When hexafluorobutadiene adsorbed on bare monoclinic HfO2(001) (coverage 0.95 × 10¹⁴ cm⁻², molecular state) is calculated with RPBE-D3//r2SCAN+rVV10 (remark: not checked against measurements; the surface is metastable, as it has a lower form; at best metastable, as a reacted form is lower in r2SCAN+rVV10; a bond of the surface opens), the Ead (negative values indicate attraction to the surface) is -1.17 eV.

When an O atom (bonded to 4 In; 3.35 Å from the defect) at an O vacancy (charge +2; the missing O was bonded to 3 In; nearest metals In at 2.5 Å, In at 2.6 Å, In at 2.6 Å, In at 3.4 Å and In at 3.4 Å) in amorphous In-Zn oxide (In:Zn = 5:1) is calculated with DFT-r2SCAN (remark: such values missed their lab check; a learned potential made the glass), the ¹⁷O quadrupole coupling constant (C_Q) is -2.82 MHz and the quadrupolar asymmetry parameter ηQ is 0.25.

When a free-standing Hf0.5Zr0.5O2 slab (parent phase: monoclinic P21/c, orientation: (110), cation layers: 8) (Hf/Zr in alternate layers, double-sided adsorption, 3 HCl per side, cell area 38 Å²) is calculated with r2SCAN+rVV10 (remark: not checked against measurements; sensitive to the arrangement of H), the effective CN in cation plane 1, counted from the surface of higher vacuum energy is 6.6, the effective CN in cation plane 2, counted from the surface of higher vacuum energy is 6.7, the effective CN in cation plane 3, counted from the surface of higher vacuum energy is 6.7, the effective CN in cation plane 4, counted from the surface of higher vacuum energy is 6.7, the effective CN in cation plane 5, counted from the surface of higher vacuum energy is 6.8 and the effective CN in cation plane 6, counted from the surface of higher vacuum energy is 6.7.

We ran LAK on r2SCAN geometries on a Ga atom (bonded to 5 O; 3.38 Å from the defect) at an O vacancy holding one H (charge -1; as H on metal; the missing O was bonded to 1 In and 2 Ga; nearest metals Ga at 1.4 Å, Ga at 1.6 Å, In at 2.4 Å, Ga at 2.8 Å and Ga at 3.4 Å) in amorphous In-Ga-O with In:Ga = 1:5 (remark: such values missed their lab check; a learned potential made the glass; metals trap two of the electrons, and in HSE06 such forms are almost never as stable as charge +1) and found that its quadrupole interaction constant C_Q of the ⁷¹Ga nucleus is -16.6 MHz.

We ran TASK on r2SCAN geometries on selenium-doped P6₃mc InN with 1.39% substitution on the nitrogen sublattice (4.5×10²⁰ dopant atoms/cm³) (periodic charge-neutral doping, pristine r2SCAN lattice constants, SOC not included) (remark: not checked against measurements) and found that its scattering potential of the dopant for conduction electrons (product of cell volume and r.m.s. matrix element, wave vector change 0.37 Å⁻¹, 0.90 eV from the band edge) is 43 eV Å³.

We ran PBE0-D3(BJ)/SMD//B3LYP-D4 on the aqueous cleavage of the Si-Si bond of Si(OH)3-SiH2BH3⁻ (a cluster model of boron-doped silicon) by water (3 additional explicit water molecules, pure water, associative mechanism) (remark: this method missed its lab check) and found that its largest free energy barrier at 25 °C measured from the reactants or any preceding minimum is 150.2 kJ mol⁻¹ and its log10 of the pseudo-first-order Eyring rate constant per bond in s⁻¹ at 25 °C in pure water is -13.5.

When diffusion of Ag along the Σ9 (221)[1-10] symmetric tilt grain boundary of fcc Rh is calculated with RPBE (remark: the same calculation in r2SCAN missed its lab check), the [1-10] diffusion activation energy, migration plus any defect formation is 1.98 eV, the [11-4] diffusion activation energy, migration plus any defect formation is 2.25 eV, the activation energy in the easiest direction minus the bulk value is -1.22 eV and the lowest grain-boundary diffusion activation energy relative to bulk, including the segregation energy is -1.54 eV.

We ran r2SCAN on HSE06 geometries on the (F_O–N_O) defect complex in corundum (Al2O3) (charge +1, spin 1/2, about C1 symmetry, nucleus: O with 4 Al at 1.85 to 2.02 Å, 2.64 Å from the atom with the most spin) (remark: in a test radical the isotropic part was over 25% off the all-electron value) and found that its isotropic ¹⁷O HFCC is -15.7 MHz and its ¹⁷O dipolar hyperfine coupling T (A∥ = a_iso + 2T) is -7.49 MHz.

When a Ga atom (neighbours O at 1.85, 1.85, 1.86 and 1.92 Å; nearest metal Ga at 2.81 Å; 1.89 Å from the defect) at an O vacancy (charge +2; the missing O was bonded to 3 Ga; nearest metals Ga at 1.9 Å, Ga at 2.6 Å, Ga at 2.8 Å, Ga at 3.0 Å and Ga at 3.0 Å) in amorphous Ga-Zn oxide (Ga:Zn = 5:1) is calculated with DFT-r2SCAN (remark: not checked against measurements; a learned potential made the glass; includes a lasting rearrangement of the glass; without the cell's charged background, about 0.2 eV higher per unit of positive charge; with the core hole its sign may differ), the ΔEB(Ga 1s, initial state) with respect to the pristine-film Ga average is 0.37 eV and the Ga 1s binding energy shift without final-state effects, relative to the same atom in the absence of the defect is 0.65 eV.

We ran r2SCAN with semicore states on an O atom (bonded to 4 In at 2.11 to 2.25 Å) in amorphous In-Ga-O with In:Ga = 2:1 (pristine, quenched model 5) (remark: such values missed their lab check; a learned potential made the glass) and found that its ¹⁷O quadrupole coupling constant (C_Q) is -2.29 MHz.

When an In atom (bonded to 4 O; to 5 O without the defect; 2.09 Å from the defect) at an O vacancy (charge +2; the missing O was bonded to 1 In, 1 Ga and 1 Zn; nearest metals In at 2.1 Å, Zn at 2.3 Å, Ga at 2.6 Å, Ga at 3.7 Å and Ga at 3.9 Å) in amorphous multicomponent oxide with In, Ga and Zn cations in a mole ratio of 1:2:1 is calculated with HSE06 on r2SCAN geometries (remark: such values missed their lab check, which had only other elements; a learned potential made the glass; the sign means little, as η is near 1), the nuclear quadrupole interaction constant C_Q(¹¹⁵In) is -363 MHz.

When Na on Si's site in Ni2Si [Pnma] is calculated with DFT-r2SCAN (remark: not checked against measurements), the heat of solution of sodium (references: bulk Na and bulk Si) is 3.07 eV.

We ran rev-vdW-DF2 on the band of the skeletal bend at CH bonded to two C, Pt and Ru (mixed with the bend of CH bonded to two C, Pt and Ru; the higher in wavenumber of 2 such; one mode per cell) at the reacting site after the step Pt(MeCp)Me3 → C9H15Pt* + H* (Pt(MeCp)Me3 dissociates at a C-H bond of the ring's methyl) on adsorbate-free Ru(0001) (1.0 nm² supercell) (remark: not checked against measurements; the product may have lower forms) and found that its IIR per cell (E ⊥ surface) is 0.5 km/mol.

When interstitial H in amorphous In-Ga-Zn oxide (In:Ga:Zn = 3:1:2) (mean over samples) is calculated with HSE06 + transition-state theory with r2SCAN prefactors (remark: a learned potential made the glass; the activation energy is too high, to judge by measurements), the log10 D_eff [cm²/s] (T = 100 °C, EF = CBM, trapping at q = -1) is -17.6.

When an O vacancy near the interface of amorphous La2O3 on amorphous HfO2 (0.5 Å into the amorphous La2O3 from interface 1, at a site bonded to 1 Hf + 3 La, Fermi level at the VBM of amorphous La2O3, against O2 molecules) is calculated with HISS (remark: one site in one model; not checked against measurements), the defect formation energy in charge state +1 is 2.52 eV, the defect formation energy in charge state 0 is 6.72 eV, the defect formation energy in charge state -1 is 11.60 eV and the defect formation energy in charge state -2 is 16.76 eV.

When the reaction Si-O + HBr → Si-Br + H-O of one molecule with one Si-O bond in amorphous SiOₓ with x = 1.75 (modelled as Si40O70) (at one 1.63 Å bond picked as typical, with the attacked Si bonded to 3 O and 1 Si, and the leaving O to 2 Si at an angle of 147° to the bond, with the molecule beside it, before it reacts) is calculated with r2SCAN+rVV10 (remark: the glass is a bond-switching model), the Bader atomic charge Q of the attacked silicon centre is 2.37 e, the atoms-in-molecules (AIM) net charge of the leaving oxygen is -1.64 e, the QTAIM charge of the molecule's Br atom is -0.16 e and the AIM charge on the hydrogen atom being transferred is 0.19 e.

We ran RPBE on the bcc W Σ13(510)[001] symmetric tilt GB with F solute (boundary loaded with 1.3 solute atoms per nm²) (remark: the same calculation in r2SCAN missed its lab check) and found that its ΔE_seg of the lowest-energy segregation site vs. the most stable bulk W site (negative = favourable) is -3.36 eV.

When Ir(111) with subsurface interstitial H (H: 1.7 at./nm², strongest-binding site 2.15–4.3 Å deep) is calculated with BEEF-vdW on rescaled rev-vdW-DF2 geometries, the absorption energy of H relative to ½ H2(g) (negative = exothermic) is 1.17 eV.

When a Zn atom (bonded to 4 O; 2.69 Å from the defect) at interstitial H (charge -1; as a hydroxyl; nearest metals Zn at 2.4 Å, In at 2.5 Å, Zn at 2.7 Å, In at 2.9 Å and In at 3.0 Å) in amorphous multicomponent oxide with In, Ga and Zn cations in a mole ratio of 2:1:2 is calculated with DFT-r2SCAN (remark: such values missed their lab check; a learned potential made the glass; it may ionize in a larger cell; metals trap two of the electrons, and in HSE06 such forms are almost never as stable as charge +1), the nuclear quadrupole coupling constant C_Q of ⁶⁷Zn is -19.9 MHz and the quadrupolar asymmetry parameter ηQ is 0.34.

We ran DD-RSH-CAM on the point defect K_Li in ferroelectric NbLiO3 [R3c, no. 161] (remark: the carriers may be the host's own; a charge may not be stable; a further charge may be stable) and found that its highest stable charge state is 4 e.

When a Zn atom (bonded to 4 O and 1 H; to 4 O without the defect; 2.19 Å from the defect) at interstitial H (charge -1; as H on metal; nearest metals In at 1.7 Å, Zn at 2.2 Å, Ga at 3.0 Å, In at 3.1 Å and In at 3.5 Å) in amorphous multicomponent oxide with In, Ga and Zn cations in a mole ratio of 10:1:1 is calculated with HSE06 on r2SCAN geometries (remark: such values missed their lab check; a learned potential made the glass; usually not the lowest form at this charge; includes a lasting rearrangement of the glass), the nuclear quadrupole coupling constant C_Q of ⁶⁷Zn is -17.4 MHz.

We ran optB88-vdW//rev-vdW-DF2 on the reaction Cu(acac)2* → Cu(CH3C(O)CHC(CH2)O)(acac)* + H* on Al-terminated θ-CuAl2(001) (acac: acetylacetonate) (remark: this method puts whole depositions too far uphill; the surface itself rearranges; a bond is so stretched that an adsorbate may be little more than its pieces) and found that its reaction energy with each species adsorbed separately is -0.65 eV.

When the surface reaction CH3CH2CH2C(a) → CH3CH2CHC(a) + H(a) on the Si termination of HfSi(210) (unit cell axes b < c < a) is calculated with harmonic transition-state theory on r2SCAN+rVV10//rev-vdW-DF2 (remark: the same calculation in rev-vdW-DF2 missed its lab check on barriers), the log10 of the rate constant of the forward reaction in s⁻¹ at 200 °C is 7.8, the log10 of the rate constant of the forward reaction in s⁻¹ at 300 °C is 8.8, the log10 of the rate constant of the forward reaction in s⁻¹ at 400 °C is 9.4 and the 300 °C reverse rate constant per site at unit coverages, log10(k/s⁻¹) is 9.4.

When the product complex of the gas-phase ligand exchange TiCpCl3 + AlH3 → TiHCl3 + AlH2Cp (singlet) is calculated with ωB97M-V//ωB97X-D3(BJ) (remark: not checked against measurements), the enthalpy at 298 K with respect to the infinitely separated reactants is 11.1 kJ mol⁻¹.

When Li+Sc co-substituted ZnO in the zinc blende structure (cation site fractions: Li 16.7%, Sc 16.7%) (σ = 0, single SQS configuration, Zn32Li8Sc8O48) is calculated with r2SCAN+rVV10, the mean net Bader charge of Zn is 1.27 e, the mean net Bader charge of Sc is 2.01 e, the mean net Bader charge of Li is 0.89 e and the mean net Bader charge of O is -1.33 e.

When the gas-phase abstraction Ti(N(CH3)2)2Cl2 + SiCl3 → Ti(N(CH3)2)2Cl + SiCl4 is calculated with r2SCAN-D4//ωB97X-D3(BJ) (remark: the same calculation in ωB97M-V missed its lab check on activation energies; the saddle lies below the separated products), the activation enthalpy at 298 K relative to the separated reactants on the doublet surface is 6.7 kJ mol⁻¹.

When AlAs (space group F-43m) doped with Ge to 1.4×10²¹ cm⁻³ (6.25% substitution of As) (periodic charge-neutral doping, pristine r2SCAN lattice constants, SOC not included) is calculated with TASK on r2SCAN geometries (remark: not checked against measurements), the VBM shift upon doping, with host-core alignment is 0.323 eV, the retained spectral weight at the valence band maximum (VBM) is 80 %, the fraction of the valence band edge state on germanium is 20 %, the doping-induced conduction band edge shift (aligned at the host cores) is 0.078 eV, the spectral weight retained by the conduction band edge is 99 % and the germanium character of the conduction band edge is 2.5 %.

We ran r2SCAN on HSE06 geometries on the (Fe_Ga–S_O) defect complex in β-Ga2O3 [C2/m, no. 12] (charge 0, spin 5/2, on the O site with 3 Ga at a mean 1.91 Å and the Ga site with 6 O at a mean 2.00 Å, about C1 symmetry, nucleus: O with 2 Ga at 1.84 Å and 1 Fe at 1.94 Å, 1.94 Å from the atom with the most spin) (remark: in a test radical the isotropic part was over 25% off the all-electron value) and found that its isotropic ¹⁷O HFCC is -18.7 MHz and its ¹⁷O dipolar hyperfine coupling T (A∥ = a_iso + 2T) is -1.57 MHz.

We ran r2SCAN + dilute-defect thermodynamics on ReAl6 [Cmcm, no. 63] (off-stoichiometric, +0.2 at.% Re) (remark: this method missed its lab check on diffusion in compounds; a lower path may exist; may not be converged with the cell's size) and found that its effective diffusion activation energy along [100] at 300 °C, Re vacancy mechanism, sum of formation and migration energies is 6.98 eV.

We ran HISS on a regular Si-O bond near the interface of HfO2 on Si(001) (0.4 Å into the Si from interface 1, the upper (001) face of Si against HfO2, total charge 0, reaction: Si-O + H2O → Si-OH + H-O) (remark: one path at one site in one model; the bonds that change differ from those named; not checked against measurements) and found that its IS energy referenced to the separated reactants, neutral site and gas-phase H2O is 0.14 eV, its transition-state energy relative to the isolated neutral site and gas-phase H2O is 1.73 eV and its final-state energy relative to the isolated neutral site and gas-phase H2O is 0.87 eV.

We ran r2SCAN+rVV10 on the etch step *AlCl2 + Cl2(g) → *AlCl2-Cl + Cl (on 1 Al and 1 N), where Cl is shared with Al (Cl2 splitting its Cl-Cl bond; once the site has reacted with 2 Cl2) on clean AlN(10-10) surface (surface unit cell of 0.93 nm²) (remark: the saddle covers only a later part of the step) and found that its zero-point energy correction to the activation barrier, measured from the initial state of the path is -0.02 eV and its ZPVE correction to the saddle-point energy relative to isolated reactants is 0.02 eV.

When Si substituting for Ti at the Σ3 (112)[1-10] symmetric tilt grain boundary in rock-salt TiN (substituting for Ti 1.8 Å from the boundary plane, one solute atom per 0.88 nm²) is calculated with DFT-r2SCAN (remark: not checked against measurements), the E_seg relative to a substitutional site in bulk TiN (negative if bound) is -0.09 eV.